Crystal	Space group	System	Functional	Remark	Result
CdZnTe2	R3m	+2.4% shear strain between [1-100] and [0001]	bond-order (force field)	-	ΔE vs. the undeformed cell 1.149 meV atom⁻¹; τ 0.497 GPa
AlAs2In2Sb	Imm2, No. 44	[001] axis strained uniaxially by -1.2%	PBE	-	ΔE vs. the undeformed cell 0.625 meV atom⁻¹; uniaxial stress (+ tensile, − compressive) -0.553 GPa
GeSi2O6	C222	+2.4% biaxial strain in the (100) plane	MACE-MPA-0 (machine-learned potential)	-	ΔE vs. the undeformed cell 9.366 meV atom⁻¹; mean in-plane normal stress in the tension-positive convention 4.168 GPa
BaO6SrTi2	Cm, No. 8	(010) plane strained biaxially by -1.6%	MACE-MPA-0 (machine-learned potential)	-	ΔE vs. the undeformed cell 5.624 meV atom⁻¹; mean in-plane normal stress in the tension-positive convention -4.545 GPa
2H-Se2W	-	(0001) plane strained biaxially by -3%	PBE+D3(BJ)	-	ΔE vs. the undeformed cell 28.13 meV atom⁻¹; mean in-plane normal stress in the tension-positive convention -7.899 GPa
HfZrSe10	-	sheet, +1% biaxial strain in its plane	r2SCAN+SOC	-	ΔE vs. the undeformed cell 1.873 meV atom⁻¹; mean normal membrane stress (tension positive) 0.810 N/m
ScAlN2	P3m1	+3.6% uniaxial strain along [11-20], other dimensions held	PBE	-	ΔE vs. the undeformed cell 12.16 meV atom⁻¹; uniaxial stress (+ tensile, − compressive) 8.532 GPa
Li7TaO6	R3	-1% uniaxial strain along [0001]	LDA	-	ΔE vs. the undeformed cell 0.533 meV atom⁻¹; uniaxial stress (+ tensile, − compressive) -1.595 GPa
tetragonal OSZr	-	(001) plane strained biaxially by +2%	r²SCAN	-	ΔE vs. the undeformed cell 10.90 meV atom⁻¹; mean in-plane normal stress in the tension-positive convention 6.136 GPa
Cl6K2Sn	Fm-3m, No. 225	[110] axis strained uniaxially by +2.4%	LDA	-	ΔE vs. the undeformed cell 0.850 meV atom⁻¹; uniaxial stress (+ tensile, − compressive) 0.582 GPa
18R-SZn	-	[0001] axis strained uniaxially by +1%	PET-MAD-S 1.6 (machine-learned potential)	-	ΔE vs. the undeformed cell 0.745 meV atom⁻¹; uniaxial stress (+ tensile, − compressive) 1.208 GPa
SnCdSe2	P4/mmm	+1.2% uniaxial strain along [001]	PET-OMAD-S (machine-learned potential)	-	ΔE vs. the undeformed cell 1.081 meV atom⁻¹; uniaxial stress (+ tensile, − compressive) 1.203 GPa
SiGe	Pmna	-3% biaxial strain in the (001) plane, other dimensions held	Tersoff (force field)	-	ΔE vs. the undeformed cell 25.45 meV atom⁻¹; mean in-plane normal stress in the tension-positive convention -6.806 GPa
KLaO6Ti2	P4/mmm, No. 123	(001) in-plane biaxial strain of +2%, no out-of-plane cell relaxation	PET-OMAD-S (machine-learned potential)	-	ΔE vs. the undeformed cell 8.536 meV atom⁻¹; mean in-plane normal stress in the tension-positive convention 6.851 GPa
AlGa3P4	P-43m, No. 215	(001) plane strained biaxially by -1.2%	GFN1-xTB (tight binding)	-	ΔE vs. the undeformed cell 2.158 meV atom⁻¹; mean in-plane normal stress in the tension-positive convention -1.324 GPa
Hf2Se3Te3Ti	-	two-dimensional (2D) nanosheet, ε_biax = +1.5% in plane	PET-OMAD-S (machine-learned potential)	-	ΔE vs. the undeformed cell 3.224 meV atom⁻¹; mean normal membrane stress (tension positive) 0.843 N/m
Co12NbTi3	Cmmm, No. 65	(010) plane strained biaxially by -2.25%	PET-OMat-S (machine-learned potential)	-	ΔE vs. the undeformed cell 14.58 meV atom⁻¹; mean in-plane normal stress in the tension-positive convention -9.330 GPa
HfTiSn3S5Se5	P3m1	-0.75% biaxial strain in the (0001) plane	PBE0	doubtful: it includes the strain energy of another functional's geometry	ΔE vs. the undeformed cell 3.369 meV atom⁻¹
GaO6SbSr2	Fm-3m, No. 225	(110) plane strained biaxially by +1%	RPBE	-	ΔE vs. the undeformed cell 2.128 meV atom⁻¹; mean in-plane normal stress in the tension-positive convention 2.541 GPa
GeSi7TaW3	Cm, No. 8	[010] axis strained uniaxially by +3%	PET-OMAD-S (machine-learned potential)	-	ΔE vs. the undeformed cell 11.05 meV atom⁻¹; uniaxial stress (+ tensile, − compressive) 8.550 GPa
SnSi3	Pmma	+1.5% uniaxial strain along [010]	GFN1-xTB (tight binding)	-	ΔE vs. the undeformed cell 1.520 meV atom⁻¹; uniaxial stress (+ tensile, − compressive) 1.285 GPa
AuCu3Sn4	P-3m1, No. 164	+2.4% [11-20]/[1-100] shear strain	PET-MAD-S 1.6 (machine-learned potential)	-	ΔE vs. the undeformed cell 0.631 meV atom⁻¹; τ 0.425 GPa
Zn3PSb	Pmm2	+2.4% biaxial strain in the (001) plane	LDA	doubtful	ΔE vs. the undeformed cell 6.872 meV atom⁻¹
CdS3SeZn3	R3m, No. 160	[0001] axis strained uniaxially by -1%	PET-OMat-S (machine-learned potential)	-	ΔE vs. the undeformed cell 0.678 meV atom⁻¹; uniaxial stress (+ tensile, − compressive) -0.951 GPa
BaSrBi6	P4/mmm	-3% uniaxial strain along [100], other dimensions held	PET-OMAD-S (machine-learned potential)	-	ΔE vs. the undeformed cell 6.009 meV atom⁻¹; uniaxial stress (+ tensile, − compressive) -2.092 GPa
O4PSc	I-4, No. 82	(001) plane strained biaxially by +1.6%	PET-OMAD-S (machine-learned potential)	-	ΔE vs. the undeformed cell 1.723 meV atom⁻¹; mean in-plane normal stress in the tension-positive convention 0.804 GPa
Br4FeMn	-	two-dimensional (2D) nanosheet, +1% in-plane uniaxial strain perpendicular to the shortest lattice vector	PBE	doubtful: it includes the strain energy of another functional's geometry	ΔE vs. the undeformed cell -1.832 meV atom⁻¹
Ge2PbSi	R3m, No. 160	(11-20) plane strained biaxially by -1%	PBE	-	ΔE vs. the undeformed cell 1.770 meV atom⁻¹; mean in-plane normal stress in the tension-positive convention -1.013 GPa
MoSiC2	P-4m2	+3% biaxial strain in the (001) plane	LDA	doubtful	ΔE vs. the undeformed cell 17.38 meV atom⁻¹
GaO2Rb	Fd-3m, No. 227	(001) plane strained biaxially by -2%	LDA	-	ΔE vs. the undeformed cell 1.666 meV atom⁻¹; mean in-plane normal stress in the tension-positive convention -0.750 GPa
B4CoFe3	Pm, No. 6	[001] axis strained uniaxially by -1%	PET-OMat-S (machine-learned potential)	-	ΔE vs. the undeformed cell 0.679 meV atom⁻¹; uniaxial stress (+ tensile, − compressive) -2.737 GPa
KNbO3	Pm-3m, No. 221	(001) in-plane biaxial strain of +2%, no out-of-plane cell relaxation	MACE-MPA-0 (machine-learned potential)	-	ΔE vs. the undeformed cell 12.73 meV atom⁻¹; mean in-plane normal stress in the tension-positive convention 7.269 GPa